First-principles data

## MgGa4Al (P-6m2)
r2SCAN results
optical dielectric constant (real part, 633 nm): -25
imaginary part of the dielectric function at 633 nm: 47

## ScTaSbO6 (P4_2nm)
r2SCAN results
optical dielectric constant (real part, 633 nm): 6.2
imaginary part of the dielectric function at 633 nm: 3.6